DFT results

beta-boron oxide(010) slab (Cmc21), film thickness 6.9 Å by GGA-PBEsol => specific surface energy 0.66 J/m^2; vs observed: B2O3 (phase not stated): mean surface energy 0.096 J/m² (solid)
W7Mo5 (C2/m), (100) surface, 6.7 Å film by HSE (remark: doubtful: it includes the strain energy of another functional's geometry) => specific surface energy 3.62 J/m^2
RuPt5Pd4(101) slab (P4/mmm), film thickness 10.8 Å by N12 (remark: doubtful: it includes the strain energy of another functional's geometry) => specific surface energy 2.07 J/m^2
Ca3Ga4Al2 (C2/m), (010) surface, 6.6 Å film by r2SCAN+SOC (remark: doubtful: it includes the strain energy of another functional's geometry) => specific surface energy 1.04 J/m^2
MgY4Zn2Al(10-10) slab (R-3m), film thickness 5.9 Å by r2SCAN+D3(BJ)-ATM => specific surface energy 1.34 J/m^2
Mn3Ni2(101) slab (P4/mmm), film thickness 10.8 Å by AM05 (remark: doubtful: it includes the strain energy of another functional's geometry) => specific surface energy 2.50 J/m^2
LaY5Bi6(010) slab (C2/m), film thickness 6.7 Å by optB88-vdW (remark: doubtful: it includes the strain energy of another functional's geometry) => specific surface energy 1.13 J/m^2
Hf6Al2N (Fm-3m), (111) surface, 5.0 Å film by HSE (remark: doubtful: it includes the strain energy of another functional's geometry) => specific surface energy 1.91 J/m^2
LaYRuCu (F-43m), (110) surface, 4.9 Å film by r²SCAN => specific surface energy 0.78 J/m^2
SrSn4(110) slab (Cmcm), film thickness 18.3 Å by PET-MAD-S 1.6 (machine-learned potential) => specific surface energy 0.48 J/m^2
Mg2CdZn2Te5(100) slab (I-4m2), film thickness 4.4 Å by HSE => specific surface energy 0.24 J/m^2
K3OBr(100) slab (P4/mbm), film thickness 7.3 Å by SevenNet-0 (machine-learned potential) => specific surface energy 0.18 J/m^2
NbFe3Ga2(10-10) slab (P-3m1), film thickness 7.1 Å by GGA-PBEsol => specific surface energy 2.65 J/m^2
MnP-type iridium monosilicide(010) slab (Pnma), film thickness 6.5 Å by GGA-PBEsol => specific surface energy 2.12 J/m^2
Y3Se2 (R-3c), (10-11) surface, 8.5 Å film by HSE (remark: doubtful: it includes the strain energy of another functional's geometry) => specific surface energy 0.85 J/m^2
TiNbMoCo (Imm2), (010) surface, 4.3 Å film by GGA-PBEsol => specific surface energy 2.23 J/m^2